We ran r2SCAN on Sc6SiP2Se3 in C2/m and found that its interband ε_2 at 0.5 eV is 2.1, its interband ε_2 at 0.75 eV is 2.4, its interband ε_2 at 1 eV is 3.0, its interband ε_2 at 1.25 eV is 6.8, its interband ε_2 at 1.5 eV is 7.7 and its interband ε_2 at 2 eV is 9.9. We ran r2SCAN+U on V2OF5 in P1 and found that its modulus of rigidity is 42.2 GPa, its Young's modulus (Y) is 84.1 GPa, its ν is 0.00, its mass per unit volume is 3.51 g/cm3, its bulk modulus under hydrostatic loading is 21.8 GPa and its universal anisotropy is 3.2. When GdBaLiS3 in Cmcm is calculated with r2SCAN, the VB1–VB2 splitting in the spin channel of the VBM is 0.00 eV. When AuRb5O2Te in P4/mmm is calculated with r2SCAN+rVV10, the ratio of bulk to shear moduli (K/G) is 2.20, the P-wave velocity V_P is 2.98 km s⁻¹, the transverse sound velocity is 1.58 km s⁻¹, the mean acoustic wave velocity is 1.77 km s⁻¹, the Debye temperature (Θ_D) is 164 K and the glass limit of κ_lat is 0.33 W/(m K). When AuCuCs2H6 in I4/mmm is calculated with r2SCAN, the average volume per atom is 17.9 Å^3/atom. We ran r2SCAN on GaAg2Ca in R-3m and found that its average volume per atom is 21.8 Å^3/atom. We ran r2SCAN on TaNb2W2 in Cmcm and found that its width of the hyperbolic frequency range is 0.00 eV and its mean imaginary part of the interband dielectric function from 800 to 2500 nm is 28. We ran r2SCAN on Ga2RhRuY in I-4m2 and found that its bare conduction-electron plasma energy E_p is 2.43 eV, its lowest of the three principal unscreened plasma energies is 2.02 eV, its energy of the lowest-lying plasmon is 14.51 eV, its −Re(ε)/Im(ε) at a wavelength of 633 nm is 0.09, its solar absorptance of an opaque sample is 43 % and its visible light transmittance of a 10 nm film is 27 %.